DFT results

Calculations on C12H13CsO9 (P-1) with r²SCAN+rVV10 yield a mean Bader basin volume (Cs) of 36.3 Å³, a mean Bader basin volume (H) of 4.3 Å³, a mean Bader basin volume (C) of 6.7 Å³ and a mean Bader basin volume (O) of 16.8 Å³. Calculations on Ge<sub>13</sub>Sb<sub>13</sub>Te<sub>32</sub> (P1) with r²SCAN+rVV10 yield a mean Bader basin volume (Ge) of 21.0 Å³, a mean Bader basin volume (Sb) of 26.4 Å³ and a mean Bader basin volume (Te) of 37.1 Å³. With r²SCAN+rVV10, we obtain for Rb<sub>2</sub>ErInBr<sub>6</sub> (P2<sub>1</sub>/c) a mean Bader basin volume (Rb) of 29.0 Å³, a mean Bader basin volume (Er) of 15.1 Å³, a mean Bader basin volume (In) of 30.7 Å³ and a mean Bader basin volume (Br) of 42.3 Å³. With r2SCAN, we obtain for Y<sub>3</sub>RuRh (P2<sub>1</sub>/c) a mean Bader basin volume (Y) of 17.4 Å³, a mean Bader basin volume (Ru) of 30.7 Å³ and a mean Bader basin volume (Rh) of 32.9 Å³. With r2SCAN, we obtain for LaHfPd<sub>4</sub>Al<sub>2</sub> (P-6m2) a mean Bader basin volume (La) of 22.1 Å³, a mean Bader basin volume (Hf) of 14.2 Å³, a mean Bader basin volume (Pd) of 23.5 Å³ and a mean Bader basin volume (Al) of 9.7 Å³. With r2SCAN, we obtain for K3GdGe3O8(OH)2 (Pnma) a mean Bader basin volume (K) of 20.8 Å³, a mean Bader basin volume (Gd) of 14.8 Å³, a mean Bader basin volume (Ge) of 8.1 Å³, a mean Bader basin volume (O) of 18.0 Å³ and a mean Bader basin volume (H) of 1.5 Å³. With r²SCAN+rVV10, we obtain for ScCrTe<sub>4</sub> (Imma) a mean Bader basin volume (Sc) of 11.4 Å³, a mean Bader basin volume (Cr) of 12.3 Å³ and a mean Bader basin volume (Te) of 36.6 Å³. Calculations on SrSc<sub>4</sub>Te<sub>6</sub> (Cmcm) with r²SCAN+rVV10 yield a mean Bader basin volume (Sr) of 19.8 Å³, a mean Bader basin volume (Sc) of 12.3 Å³ and a mean Bader basin volume (Te) of 40.7 Å³. With r2SCAN, we obtain for YCuS2 (Pnma) a mean Bader basin volume (Y) of 14.4 Å³, a mean Bader basin volume (Cu) of 13.4 Å³ and a mean Bader basin volume (S) of 27.5 Å³. With r2SCAN, we obtain for BaSnSi2O6 (Cmcm) a mean Bader basin volume (Ba) of 24.1 Å³, a mean Bader basin volume (Sn) of 25.5 Å³, a mean Bader basin volume (Si) of 2.8 Å³ and a mean Bader basin volume (O) of 16.0 Å³. Calculations on NbW<sub>3</sub>Mo<sub>4</sub> (Pmmm) with r2SCAN yield a mean Bader basin volume (Nb) of 14.1 Å³, a mean Bader basin volume (W) of 16.9 Å³ and a mean Bader basin volume (Mo) of 15.8 Å³. Calculations on CaAg<sub>4</sub>Sb<sub>2</sub> (R-3m) with r2SCAN yield a mean Bader basin volume (Ca) of 15.0 Å³, a mean Bader basin volume (Ag) of 19.6 Å³ and a mean Bader basin volume (Sb) of 31.6 Å³. Calculations on HfZr<sub>3</sub>O<sub>8</sub> (P1) with r2SCAN yield a mean Bader basin volume (Hf) of 9.8 Å³, a mean Bader basin volume (Zr) of 9.9 Å³ and a mean Bader basin volume (O) of 12.0 Å³. Calculations on Mg2Pt5Cu (I4/mmm) with r2SCAN yield a mean Bader basin volume (Mg) of 4.9 Å³, a mean Bader basin volume (Pt) of 19.3 Å³ and a mean Bader basin volume (Cu) of 12.3 Å³. With r2SCAN, we obtain for Mo<sub>2</sub>Co<sub>3</sub>Ga (P6<sub>3</sub>/mmc) a mean Bader basin volume (Mo) of 15.1 Å³, a mean Bader basin volume (Co) of 11.4 Å³ and a mean Bader basin volume (Ga) of 12.3 Å³. With r2SCAN, we obtain for ScTi<sub>2</sub>NbN<sub>4</sub> (P2/m) a mean Bader basin volume (Sc) of 8.3 Å³, a mean Bader basin volume (Ti) of 7.8 Å³, a mean Bader basin volume (Nb) of 11.1 Å³ and a mean Bader basin volume (N) of 11.6 Å³. Calculations on CsK3Zn2H8 (P-3m1) with r2SCAN yield a mean Bader basin volume (Cs) of 40.8 Å³, a mean Bader basin volume (K) of 23.0 Å³, a mean Bader basin volume (Zn) of 18.2 Å³ and a mean Bader basin volume (H) of 13.9 Å³. With r2SCAN, we obtain for Ba<sub>2</sub>InSn<sub>3</sub> (Cm) a mean Bader basin volume (Ba) of 30.8 Å³, a mean Bader basin volume (In) of 35.2 Å³ and a mean Bader basin volume (Sn) of 39.3 Å³. Calculations on Rb<sub>2</sub>AgHgF<sub>6</sub> (Fm-3m) with r2SCAN yield a mean Bader basin volume (Rb) of 26.1 Å³, a mean Bader basin volume (Ag) of 14.7 Å³, a mean Bader basin volume (Hg) of 16.9 Å³ and a mean Bader basin volume (F) of 15.3 Å³. Calculations on orthorhombic Mo<sub>2</sub>NiB<sub>2</sub> with r2SCAN yield a mean Bader basin volume (Mo) of 12.4 Å³, a mean Bader basin volume (Ni) of 10.1 Å³ and a mean Bader basin volume (B) of 8.1 Å³. Calculations on YAg6F12 (R-3) with r2SCAN yield a mean Bader basin volume (Ag) of 17.7 Å³, a mean Bader basin volume (Y) of 12.3 Å³ and a mean Bader basin volume (F) of 14.3 Å³. With r2SCAN, we obtain for Mg<sub>2</sub>In<sub>2</sub>Ga<sub>15</sub> (R-3m) a mean Bader basin volume (Mg) of 6.8 Å³, a mean Bader basin volume (In) of 26.0 Å³ and a mean Bader basin volume (Ga) of 20.8 Å³. Calculations on MnFeB (Pnma) with r2SCAN yield a mean Bader basin volume (Mn) of 9.6 Å³, a mean Bader basin volume (Fe) of 9.9 Å³ and a mean Bader basin volume (B) of 9.1 Å³. Calculations on La<sub>3</sub>Al<sub>2</sub>Sn<sub>2</sub> (Immm) with r2SCAN yield a mean Bader basin volume (La) of 27.0 Å³, a mean Bader basin volume (Al) of 21.4 Å³ and a mean Bader basin volume (Sn) of 40.5 Å³.